Calculated properties

optB88-vdW//rev-vdW-DF2 predicts that the reaction N2O* → NO* + N* on Ru(0001) precovered with 1.3 PhEt per nm² (1.59 nm² cell, PhEt: ethylbenzene) (remark: not checked against measurements) has a ΔE_rxn (species adsorbed separately) of -2.03 eV.
rev-vdW-DF2 gives the dissociation step *Mo(PF2)2(PF3)3 → *Mo(PF2)2(PF3)2 + *PF3 on the (110) facet of Mo (remark: this method puts whole depositions too far uphill; a bond is so stretched that an adsorbate may be little more than its pieces) a ΔE_rxn (species adsorbed separately) of -0.56 eV.